Simulation summary

## NH3 on N(CH3)2/Mo(110) at a precoverage of 2.7 N(CH3)2/nm², 1.12 nm² cell
rev-vdW-DF2 results
shortest N–Mo bond length between adsorbate and surface: 2.31 angstrom
longest nitrogen-hydrogen bond length in the adsorbate: 1.03 angstrom